Simulation summary

According to r2SCAN ΔSCF on r2SCAN+rVV10 geometries, a C atom (bonded to 3 H and Si; one of 3 alike) of intact adsorbed SiMe3(OH) on bare RuAl(110) (coverage 1.00 per nm²) (remark: not checked against measurements) has an initial-state part of the C 1s shift (relative to C bonded to 3 H and Si in gaseous SiMe3(OH), after adding the adsorbate-free surface's work function) of 1.25 eV.
At the rev-vdW-DF2 level, the reaction Mo((CH3)3CN)2(N(CH3)2)2* → Mo((CH3)3CN)2(N(CH3)2)* + N(CH3)2* on Mo(110) precovered with 9.1 O per nm² (1.75 nm² cell) (remark: the saddle has no imaginary mode on a rigid slab) shows a transition-state Mo–N bond length for the bond being broken of 2.77 angstrom, a net Bader charge of the adsorbate at the transition state of -0.38 e and a change in forward activation energy on including zero-point energy of -0.02 eV.
At the RPBE on rescaled r2SCAN geometries level, decohesion between adjacent (10-10) planes in TaN in P-6m2 (WC-type structure, cut between atomic planes 1.70 Å apart, with N outermost on one side and Ta on the other) (remark: not checked against measurements) shows a relaxed cleavage energy (sum over both faces, 1×1 cell) of 2.94 J/m^2, a sum of the unrelaxed surface energies of the two cleavage faces (γ_1 + γ_2) of 5.71 J/m^2 and a rigid-block cohesive strength estimated at the separation of maximum traction in r2SCAN of 55.2 GPa.
At the r2SCAN meta-GGA level, a Zn atom (bonded to 4 O; 3.78 Å from the defect) at an O vacancy holding one H (charge -1; as H on metal; the missing O was bonded to 2 In and 2 Zn; nearest metals Zn at 1.5 Å, In at 2.1 Å, In at 2.2 Å, Zn at 2.4 Å and In at 3.4 Å) in amorphous In-Ga-Zn-O (In:Ga:Zn = 2:1:1) (remark: not checked against measurements; a learned potential made the glass; it may ionize in a larger cell; metals trap two of the electrons, and in HSE06 such forms are almost never as stable as charge +1; without the cell's charged background, about 0.2 eV higher per unit of positive charge; with the core hole its sign may differ) shows a Zn 1s BE shift (initial state only) vs. mean Zn BE of the defect-free film of 0.41 eV and an initial-state chemical shift of the Zn 1s XPS binding energy from the same atom's defect-free value of -0.12 eV.
At the HSE06 at r2SCAN's lattice level, a complex of Si-site B and O-site C (BSi–CO) in low quartz (SiO2) (charge 0, C1 symmetry, local vibrational mode: the 2nd highest of 3, shared by the defect's C and B) (remark: its lab check passed, but had no case like this) shows a wave number within the harmonic approximation of 1375 cm⁻¹.
At the ωB97M-V//ωB97X-D3(BJ) level, the gas-phase reaction e + GeH2I → GeHI + H⁺ + 2e (remark: not checked against measurements) shows a 0 K thermochemical threshold energy of 15.35 eV.
At the r2SCAN ΔSCF level, a complex of substitutional C and a F interstitial defect (C_Si–F_i) in c-Si (charge -1, atom: F with 2 Si at 1.89 to 2.01 Å, part of the defect) (remark: such values missed their lab check, which had only other elements; one k-point can split like atoms by about 0.3 eV) shows a F 1s core-level shift with respect to the fluorine interstitial in the +1 charge state of -3.73 eV, a F 1s BE shift due to initial-state effects, relative to the F_i defect at q = +1 of -3.08 eV and a final-state contribution to the F 1s core-level shift relative to interstitial F in charge state +1 of -0.65 eV.
At the r2SCAN-D4//ωB97X-D3(BJ) level, the bimolecular oxidative-addition reaction between Pt(CH3)2(g) and NH3(g) producing PtH(CH3)2(NH2)(g) (remark: the same calculation in ωB97M-V missed its lab check on activation energies) shows an activation enthalpy ΔH‡ at 298 K for the singlet pathway from isolated reactants of 45.3 kJ/mol.
At the HSE06 ΔSCF on r2SCAN geometries level, a Ga atom (neighbours O at 1.84, 1.84 and 1.87 Å; H at 1.56 Å; nearest metal In at 2.99 Å; 1.56 Å from the defect) at interstitial H (charge -1; as H on metal; nearest metals Ga at 1.6 Å, Ga at 2.0 Å, Ga at 2.8 Å, Zn at 3.3 Å and In at 3.4 Å) in InGaZnO4 in a low-density amorphous state at 4.75 g/cm³ (remark: not checked against measurements; a learned potential made the glass; usually not the lowest form at this charge; without the cell's charged background, about 0.2 eV higher per unit of positive charge) shows a ΔBE(Ga 2p) relative to the Ga mean in the defect-free film of -0.34 eV.
According to vdW-DF2, NH2 adsorbed on Ru(0001), with a full layer of H in fcc hollows (coverage 0.99 per nm², intact) (remark: not checked against measurements; at best metastable, as a reacted form is lower in r2SCAN+rVV10; a bond of the surface opens) has an E_ads (negative for stable adsorption) of -1.70 eV.
At the ωB97M-V//ωB97X-D3(BJ) level, the gas-phase dissociation AlCpMe2 → AlMe2 + Cp (remark: not checked against measurements) shows a ΔE_diss(0 K) of 3.51 eV.
At the RPBE//rev-vdW-DF2 level, CH2NH on the mixed aluminum/scandium-terminated Al3Sc (111) surface (remark: the same calculation in rev-vdW-DF2 missed its lab check on binding energies) shows a harmonic Gibbs free energy of adsorption at 10 Pa and 200 °C of 0.00 eV, a harmonic Gibbs free energy of adsorption at 10 Pa and 300 °C of 0.27 eV and a harmonic Gibbs free energy of adsorption at 10 Pa and 400 °C of 0.53 eV.
According to r2SCAN+rVV10, Pca2_1 ZrO2:Si with 3.12% Si on the cation sublattice and 3.12% uncompensated O vacancies on the O sublattice (stress-free, one quasi-random Zr31SiO62 cell) has a volume/cation of 33.51 Å^3 and a mean polar displacement of the anions from their fluorite sites of 0.280 angstrom.
At the transition-state theory on optB88-vdW//r2SCAN+rVV10 level, the reaction Mo(NtBu)2(NMe2)2 → Mo(NtBu)(NMe2)2* + NtBu* (Mo(NtBu)2(NMe2)2 = bis(tert-butylimido)bis(dimethylamido)molybdenum) at a full inhibitor layer of butanethiol (bound by BuSH → C4H9* + S* + ½ H2; 2.7 per nm²) on clean (110) facet of W (1.48 nm² cell, gas at 10 Pa) (remark: not checked against measurements; from a constrained structure, not a true saddle; the inhibitors move aside, over an unknown barrier; with estimated vibrations) shows a log10 of the surface reaction rate constant relative to the adsorbed state, k in s⁻¹, T = 250 °C of -10.7.
According to r2SCAN+rVV10, hydroxylated monoclinic HfO2(001) with 7.6×10¹⁴ bridging OH/cm², after adsorbing 3.8×10¹⁴ HCl/cm² (1.05 nm² cell) has an initial mean Bader charge of surface O later bonded to 1 added H of -1.28 e, a mean Bader charge of surface O bonded to 1 added H, after modification of -1.29 e, an initial mean bond distance to back-bonded Hf neighbours, intact bonds, for surface O that takes up 1 added H of 1.985 angstrom and a mean d(O–Hf) of intact back bonds, post-modification, surface O with 1 added H of 2.076 angstrom.
According to RPBE//rev-vdW-DF2, the SiH2Br adsorbate on the Si termination of TiSi(210) (axis convention b < c < a) (remark: the same calculation in rev-vdW-DF2 missed its lab check) has a formation energy taking SiH4(g), HBr(g) and H2(g) as reference states of -1.19 eV.
At the scalar-relativistic Hartree-Fock level, an isolated pair of neutral Ca and Sb atoms (lowest electronic state found, relative to the separate atoms) (remark: not checked against measurements) shows an E_int at R = 1.2 Å of 86.07 eV, an E_int at R = 1.3 Å of 60.10 eV, an E_int at R = 1.4 Å of 41.91 eV, an E_int at R = 1.5 Å of 29.57 eV, an E_int at R = 1.6 Å of 21.18 eV and an E_int at R = 1.8 Å of 11.37 eV.
According to HSE06 hybrid DFT, In/Gd co-substituted wurtzite AlN with cation-site fractions of 12.5% In and 12.5% Gd (stress-free, one quasi-random Al36In6Gd6N48 cell) (remark: the same calculation in r2SCAN+rVV10 missed its lab check) has a squared thickness-mode coupling factor k_t² of 7.8 %.
According to DD-r2SCAN, Al-site Ir (IrAl) in alpha-Al2O3 in R-3c (net spin 0 μB at charge 0 and 1 μB at charge -1) has a generalised configuration coordinate offset ΔQ between the 0 and -1 charge states of 1.88 amu^½ Å and a maximum atomic displacement between charge states 0 and -1 of 0.24 angstrom.
At the HSE06 on r2SCAN geometries level, an In atom (bonded to 6 O at 2.09 to 2.44 Å) in amorphous In-Ga-Zn oxide (In:Ga:Zn = 5:1:6) (defect-free, quenched sample 3) (remark: such values missed their lab check, which had only other elements; a learned potential made the glass; the sign means little, as η is near 1) shows a nuclear quadrupole interaction constant C_Q(¹¹⁵In) of 283 MHz.
At the ωB97M-V//PBE0-D3(BJ) level, the gas-phase reaction Sn(tBu)Cl3 → SnHCl3 + Me2C=CH2 (remark: not checked against measurements) shows an enthalpy of reaction at 298 K of 117.4 kJ/mol, a Gibbs free energy of reaction at 298 K and 1 bar of 65 kJ/mol, a Gibbs free energy of reaction at 500 K and 1 bar of 27 kJ/mol and a Gibbs free energy of reaction at 700 K and 1 bar of -11 kJ/mol.
According to LAK + Landauer transport, H at the Σ5 (001) twist grain boundary in fcc Cu (interstitial, 1.56 solute atoms per nm²) (remark: the same calculation in r2SCAN missed its lab check on pure metals' clean boundaries; may not be converged) has a change in specific resistance relative to the clean grain boundary of 0.041 fΩ m², a RA of 0.197 fΩ m², an average reflection probability R of 17.9 % and an area-normalized Landauer conductance of 0.9067 ×10¹⁵ S/m².
According to r2SCAN+rVV10//rev-vdW-DF2, the decomposition of adsorbed Mo(OH)Cl4 to adsorbed MoOCl4 and adsorbed H on the silicon-terminated (10-11) face of hexagonal MoSi2 (remark: the same calculation in rev-vdW-DF2 missed its lab check; the surface itself rearranges) has a transition-state energy relative to the adsorbed reactant of 1.03 eV.
According to TASK, the H interstitial at Si3N4/polar Al0.25Ga0.75N interfaces (3.6 Å into the Al0.25Ga0.75N from interface 1, the metal face, (0001), of Al0.25Ga0.75N against Si3N4, bonded to 1 N at charge +1, bonded to 1 Al + 2 Ga at charge -1) (remark: one site in one model; a metastable level in HSE06; the H stays a proton, with its electrons on the stack's own atoms; the same calculation in HSE06 missed its lab check) has a thermodynamic charge transition level ε(+1/0) referenced to the Al0.25Ga0.75N valence band maximum of 3.14 eV.
According to r2SCAN + SOC, antiperovskite Ti3InC in Pm-3m (r2SCAN structure) has a ρλ at constant λ of 16.6 ×10⁻¹⁶ Ω m².
At the r2SCAN-D4/SMD//B3LYP-D4 level, the aqueous cleavage of the Si-O bond of Si(CH2NH2)(OH)2-OSiH3 (a cluster model of a low-k film or a silane's monolayer) by water (helped by H3PO4) (3 further explicit waters, etchant at 1 mol/L, associative path) (remark: this method missed its lab check) shows a largest free energy barrier at 25 °C measured from the reactants or any preceding minimum of 49.4 kJ/mol and a log10 of the Eyring rate constant per bond (s⁻¹) at 25 °C and 1 M etchant of 4.1.
At the HISS level, an O3≡Si• dangling bond near the SiO2/Si(111) interface (4.8 Å into the amorphous SiO2 from interface 2) (remark: one site in one model; shallow levels aren't counted) shows a charge state of lowest formation energy with E_F at the silicon valence band edge of 1 e and a stable charge state with the Fermi level at the conduction band minimum of Si of 0.00 e.
At the PBE0-D3(BJ)//ωB97X-D3(BJ) level, gaseous Mo(cod) (name: (1,5-cyclooctadiene)molybdenum) (remark: not checked against measurements; a ground state's spin is unsure) shows an AIE of 6.16 eV, an adiabatic electron affinity E_ea of 0.49 eV and an anion vertical electron detachment energy (VEDE) of 0.46 eV.
According to r2SCAN+rVV10, Ga,Ta-codoped polar orthorhombic HfO2 (Pca2₁) with 12.5% Ga and 12.5% Ta on the cation sites (stress-free, one quasi-random Hf24Ga4Ta4O64 cell, lowest unconstrained path found for polarization reversal in 32 formula units) (remark: not checked against measurements; the saddle is unconfirmed) has a polarization switching barrier of 13.5 meV per formula unit.
At the r2SCAN meta-GGA level, TiSi2 in Fddd (C54 structure, axes b < a < c, in tension along [110], other stresses relaxed) shows a [001] lateral strain at a longitudinal tensile strain of 14% of -1.1 %, a [001] lateral strain at a longitudinal tensile strain of 14.6% of -1.0 %, a [001] lateral strain at a longitudinal tensile strain of 15% of -1.0 %, a [001] lateral strain at a longitudinal tensile strain of 15.3% of -1.0 %, a [001] lateral strain at a longitudinal tensile strain of 15.6% of -0.8 % and a [001] lateral strain at a longitudinal tensile strain of 16.2% of -0.7 %.
According to DFT (PBEsol), the Σ65 (11 3 0)[001] symmetric tilt grain boundary in bcc Ta (remark: the same calculation in r2SCAN missed its lab check) has an E_GB of 1.532 J/m^2.
According to LAK on r2SCAN geometries, a Ga atom (neighbours O at 1.86, 1.86, 1.90, 1.91 and 2.13 Å; nearest metal In at 2.99 Å; 3.01 Å from the defect) at an O vacancy (charge +2; the missing O was bonded to 1 In and 2 Ga; nearest metals Ga at 1.7 Å, Ga at 1.8 Å, In at 2.1 Å, Ga at 3.0 Å and Ga at 3.2 Å) in amorphous indium-gallium oxide (1:1 In:Ga) (remark: such values missed their lab check; a learned potential made the glass) has a ⁷¹Ga C_Q of 7.9 MHz and a quadrupolar asymmetry parameter η_Q of 0.78.